| formula | space group | case | functional | remark | result |
|---|---|---|---|---|---|
| IrSi | Pnma | W on Si's site, rich limits set by the pure elements or spontaneous vacancies, ignoring other compounds | RPBE on r²SCAN geometries | not checked against measurements | dissolution energy of W from bulk W (Ir-rich) 0.96 eV; dissolution energy of W from bulk W (Si-rich) 2.28 eV |
| TiSi2 (titanium disilicide) | Fddd | Bi_Ti center, rich limits from the elemental reference phases or the onset of spontaneous vacancy formation, neglecting secondary compound phases | PBEsol on r²SCAN geometries | not checked against measurements | dissolution energy of Bi from bulk Bi (Ti-rich) 5.93 eV; dissolution energy of Bi from bulk Bi (Si-rich) 3.92 eV |
| low-k organosilicate glass (SiCOH) with a 1:1 CH3:Si ratio (Si22C22O33H66 supercell) | - | one Cl2 molecule, most stable site in a single supercell, center 2.24 Å from the nearest unperturbed host atom, shortest guest–host distance d(Cl–O) = 2.68 Å | r²SCAN on r²SCAN+rVV10 geometries | not checked against measurements; the glass is a bond-switching model; for the intact gas, which may also react with the glass | E(host + dissolved gas) − E(host) − E(free gas) 0.02 eV |
| RuSi (ruthenium monosilicide) | Pm-3m | Au_Si center | RPBE on r²SCAN geometries | not checked against measurements; may not be converged with the cell's size | Au impurity formation energy, referenced to bulk Au and bulk Si 2.63 eV |
| TiN (titanium mononitride) | Fm-3m | Be_N center | optB86b-vdW on r²SCAN geometries | not checked against measurements | heat of solution of beryllium (references: bulk Be, N2) 5.09 eV |
| IrO2 (iridium dioxide) | P42/mnm | La_Ir center, rich limits from the elemental reference phases or the onset of spontaneous vacancy formation, neglecting secondary compound phases | PBEsol on r²SCAN geometries | not checked against measurements | dissolution energy of La from bulk La (Ir-rich) -3.68 eV; dissolution energy of La from bulk La (O-rich) -6.33 eV |
| an extra Pd atom in amorphous HfO2 | - | charge +2, Fermi level at mid-gap, mean over cells' lowest sites | HSE06 on r²SCAN geometries | not checked against measurements; a learned potential made the glass; the glass settled further in some cells | solution energy (atomic Pd reference) -0.95 eV |
| ZrC (zirconium monocarbide) | Fm-3m | Ir_Zr center | DFT (r2SCAN) | not checked against measurements | Ir impurity formation energy, referenced to bulk Ir and bulk Zr 4.67 eV |
| AuAl2 (purple gold) | Fm-3m | Ru_Au center | optB86b-vdW on r²SCAN geometries | not checked against measurements | Ru impurity formation energy, referenced to bulk Ru and bulk Au 0.17 eV |
| additional iridium atom in the amorphous Nb2O5 matrix | - | in charge state +3, EF = (E_VBM + E_CBM)/2, averaged over the most favourable site per cell | PBEsol on r²SCAN geometries | not checked against measurements; a learned potential made the glass; the glass settled further in some cells | formation energy in the Ir-rich limit (bulk Ir reference) 0.82 eV; solution energy (atomic Ir reference) -7.56 eV |
| Ti2AlN | P63/mmc | K on Al's site | RPBE on r²SCAN geometries | not checked against measurements | K impurity formation energy, referenced to bulk K and bulk Al 5.51 eV |
| Ti5Si3 (pentatitanium trisilicide) | P63/mcm | H bound to the Si vacancy, H adjacent to 3 Ti, relative to the defect-free crystal and gas-phase H2, pure Si as reservoir for the removed Si | DFT (r2SCAN) | not checked against measurements | solution energy E_sol excluding zero-point energy 3.06 eV; ZPE-corrected solution energy 3.12 eV |